At the DFT (PBE) level, a (010) slab of Ti<sub>2</sub>Hf<sub>2</sub>CN in Cmmm, #65 (slab thickness = 11.4 Å) shows a density of states within about 0.2 eV of the Fermi energy of 0.817 states/eV per atom.
At the DFT (r2SCAN) level, a neutral Ti vacancy (V<sub>Ti</sub>) in a sheet of TiZr<sub>2</sub>Se<sub>6</sub> (pure-element reservoirs, 36-atom supercell) (remark: doubtful: it includes the strain energy of another functional's geometry) shows a ΔE<sub>f</sub> of 7.13 eV.
According to HSEsol, a (11-20) slab of HgMgSeTe in P3m1, #156 (slab thickness = 4.4 Å) has an E<sub>vac</sub> − E<sub>CBM</sub> of 3.54 eV.
According to DFT (PBE), the (010) surface of SnGeTe2 in Cm (6.4 Å film) has an E<sub>vac</sub> − E<sub>CBM</sub> of 4.25 eV.
According to DFT (PBEsol), TaP in P-6m2, #187 has an a of 3.285 Å, a length of lattice vector c of 3.317 Å, a density of 11.36 g/cm^3, a mean nearest-neighbour distance of 2.519 Å and a shortest interatomic distance of 2.519 Å. In experiments on TaP (I41md), the density is 11.1 g/cm³.
At the DFT (PBE) level, Al<sub>2</sub>NiRu in P4/mmm, #123 shows a cell volume per atom of 12.9 Å^3/atom.
According to hybrid DFT (HSE06), a N-for-O substitution (N<sub>O</sub>) in rhombohedral TiBaO<sub>3</sub> in R3m, #160 (N doping level: 16.7%) has a computed largest E<sub>g</sub> near the Fermi energy of 0.840 eV, a computed energy separation between the highest filled and lowest empty states of 0.000 eV, a total spin magnetic moment of the cell of 1 μB and a largest local magnetic moment (spin contribution) of 0.650 μB. In experiments on undoped TiBaO3 (P4mm), the band gap is 3.1 eV (bulk).
According to PET-OMat-S (machine-learned potential), a (010) slab of NiScSi in Pnma, #62 (slab thickness = 8.0 Å) has a surface energy per unit area of 1.76 J/m^2.
According to MS2, a (100) slab of PtCoGeSi in P2<sub>1</sub>, #4 (slab thickness = 9.6 Å) (remark: doubtful: it includes the strain energy of another functional's geometry) has a surface energy per unit area of 1.01 J/m^2.
According to DFT (PBEsol), a (001) slab of ε-FeSi-type NiSi (slab thickness = 4.5 Å) has a WF of 4.80 eV. Experimentally, NiSi (Pnma) has a work function of 4.84 eV (approximate value).
At the rVV10 level, a sheet of PtS2 in P-3m1 (1 layer) shows an IP of 6.51 eV.
According to DFT (PBEsol), a neutral Si-on-Rh antisite (11-fold site) in Rh3Si2 in P-3m1 (30-atom cell) has a density of states within about 0.4 eV of the Fermi energy of 0.293 states/eV per atom.
According to DFT (PBEsol), Fe4HfMnO8 in F-43m (remark: not the ground state) has a ΔE<sub>f</sub> of -1.60 eV per atom.
According to DFT-LDA, a (11-20) slab of BiNbLi<sub>2</sub>O<sub>6</sub> in R-3, #148 (slab thickness = 7.9 Å) (remark: doubtful: it includes the strain energy of another functional's geometry) has a surface energy per unit area of 1.34 J/m^2.
At the DFT (PBE) level, ordered Ga<sub>0.2</sub>Al<sub>0.8</sub>P in R3m, #160 shows a cell volume per atom of 20.9 Å^3/atom.
At the DFT (PBEsol) level, a (010) slab of ordered In<sub>0.75</sub>Ga<sub>0.25</sub>N in Cm, #8 (slab thickness = 5.2 Å) shows a mean nearest-neighbour distance of 1.998 Å, a film thickness t from the outermost nuclear positions of 3.722 Å and a shortest interatomic distance of 1.856 Å.
According to DFT (PBEsol), a Mo-for-Zr substitution (Mo<sub>Zr</sub>) in Ti<sub>2</sub>ZrHfN<sub>4</sub> in Pmmm, #47 (site fraction 1/4) has a substitution energy E<sub>sub</sub> of 2.81 eV.
At the PET-OMat-S (machine-learned potential) level, the (110) surface of MnNi4 in I4/mmm (3.4 Å film) shows a surface energy per unit area of 2.15 J/m^2.
According to MACE-MPA-0+D3(BJ) (machine-learned potential), an Al-for-Si substitution (Al<sub>Si</sub>) in SiC in R3m, #160 (biaxial ε<sub>∥</sub> = -1% on (111), doping level 1/16) has a substitution energy E<sub>sub</sub> of 0.76 eV.
At the DFT (PBEsol) level, a neutral In vacancy (V<sub>In</sub>) in InZr<sub>2</sub>C MAX phase in P6<sub>3</sub>/mmc, #194 (pure-element reservoirs, 32-atom supercell) shows a ΔE<sub>f</sub> of 2.81 eV.
According to DFT (PBE), the (001) surface of Al2SiO5 in Cmcm (4.5 Å film) has an E<sub>vac</sub> − E<sub>CBM</sub> of 2.34 eV.
According to SevenNet-0 (machine-learned potential), a (0001) slab of hcp Ni in P6<sub>3</sub>/mmc, #194 (slab thickness = 16.3 Å) has a surface energy per unit area of 1.67 J/m^2. Experiment gives Ni (Fm-3m) a mean surface energy of 2.28 J/m² (solid-vapor surface).
According to DFT (PBE), a neutral Zr vacancy (V<sub>Zr</sub>) in MgCu2-type Zn<sub>2</sub>Zr (Zn-rich environment, 24 atoms per supercell) has a ΔE<sub>f</sub> of 0.82 eV.
According to DFT (PBE), the (10-11) surface of K3P in P63/mmc (8.9 Å film) has an IP of 2.15 eV.